Computed values

At the PBE0-D3(BJ)//ωB97X-D3(BJ) level, the gas-phase dissociative ionization e⁻ + CF2BrCF2Br → CF2BrCFBr⁺ + F + 2 e⁻ (parent molecule: 1,2-dibromotetrafluoroethane) shows a thermochemical threshold at 0 K of 13.17 eV.